| Crystal | Space group | Functional | E_form [eV atom⁻¹] |
|---|---|---|---|
| RuTlBrF5 | P21/m | r2SCAN+rVV10 | -1.80 |